Computed values

CuRb5Sb2 (R-3m) by PBEsol => atomic volume 38.6 Å^3/atom
Ge2HfSc2 (100) surface (P4/mbm), film thickness 3.6 Å by r2SCAN => D(E) averaged from about 0.2 eV below to about 0.2 eV above EF 1.232 states/eV per atom
CN2Nb6 (P312), As_N (site 2 of 2), site fraction 1/6 by AM05 (remark: doubtful: it includes the strain energy of another functional's geometry) => substitution energy 5.23 eV
BGaNP (C2/m), two-dimensional crystal, 5-layer by MS1 => conduction band minimum below the vacuum level 3.77 eV
C3Mg2 (001) surface (Pnnm), film thickness 7.4 Å by SCAN => conduction band minimum below the vacuum level 2.45 eV
AgTi2 (I4/mmm), W_Ag, site fraction 1/9 by PBEsol => D(E) averaged from about 0.4 eV below to about 0.4 eV above EF 0.726 states/eV per atom
rhombohedral AlLaO3, Ti_La, site fraction 1/8 by r2SCAN (remark: doubtful: the run may have ended in a false, metastable or unconverged electronic or spin state) => substitution energy 4.58 eV
Cs3IrO4 (I4/mmm) by r²SCAN+rVV10 => calculated max. energy gap near EF 0.603 eV, calculated occupied-unoccupied gap 0.416 eV
AgCu2I4 (P-42m), I_i^0, 28-atom cell, chemical potentials of the pure elements by MACE-MPA-0 (machine-learned potential) => formation energy E_f 0.65 eV
ZrTiSi4 (Pmma), (100) surface, 5.4 Å film by PBEsol => E_vac − EF 4.38 eV
In2Sb4SnZn (I-42m) by r2SCAN => atomic volume 33.4 Å^3/atom
InY4Zn3 (R-3m), Pb_In, site fraction 1/4 by r2SCAN => a 5.115 Å, length of lattice vector c 25.19 Å, average distance from the dopant site to its 14 nearest neighbors 3.419 Å, relative change in volume per atom 0.413 %
La2CuIn7 (P4mm) by SOGGA => D(E) averaged from about 0.4 eV below to about 0.4 eV above EF 0.421 states/eV per atom
TiPt2Al, (110) film, about 8 Å thick, with Ga for the outermost Al by HSE06 => total magnetic moment per atom 0.25 μB/atom
TaPt2S2Se4 (Cm), sheet, 2 layers by r²SCAN+D3(BJ) (remark: doubtful) => E_vac − EF 4.91 eV
rocksalt AmP by HSEsol => calculated bandgap energy 0.00 eV
In7HgP4As4 (P1), far pair by GFN1-xTB (tight binding) (remark: doubtful: the cell, or its vacuum, may be too small for this result) => defect–defect interaction energy (negative if attractive) 0.229 eV
LaPt2TiZn (100) surface (I-4m2), film thickness 8.1 Å by r2SCAN => surface formation energy 1.43 J/m²
C2GeInSc4 (P-6m2), Vac_Ge^0, 32-atom supercell by optB88-vdW => D(E) averaged from about 0.4 eV below to about 0.4 eV above EF 0.485 states/eV per atom
SrRhGeSi2 (I4mm), As substituting for Si, 1 in 10 by PBEsol => substitution energy -0.12 eV
AlSn2Y (P4/mmm), Al_Sn^0, 32-atom cell, chemical potentials of the pure elements by AM05 (remark: doubtful: it includes the strain energy of another functional's geometry) => formation energy E_f 0.31 eV
Ag3Au12Ga (P4/mmm), Vac_Au^0 (site 3 of 5), 32-atom supercell by PBEsol => D(E) averaged from about 0.4 eV below to about 0.4 eV above EF 0.317 states/eV per atom
GaO4V (110) surface (Cmcm), film thickness 9.2 Å by r²SCAN+rVV10 => calculated minimum direct energy gap 0.590 eV
SSc2Se2 (Immm), As_Se, 10% As doping by LDA (remark: doubtful: the moment doesn't fit the electron count, so bands are partly filled on this k-mesh) => total spin magnetic moment of the cell 0.737 μ_B, maximum site-projected spin moment 0.370 μ_B